Computed values

Si(100)-(2×1) with the dangling bond of every dimer atom saturated by one F, F atom (bonded to Si of the surface; one of 3 alike) of reacted ClF3 (split into Cl (on Si) and 3 × F (on Si)), coverage 0.85 × 10¹⁴ cm⁻²
functional: PBEsol ΔSCF on r²SCAN+rVV10 geometries
remark: other products may be lower
core-level F 1s binding energy (from the vacuum level of the adsorbate-free surface, calibrated to one measured line): 692.18 eV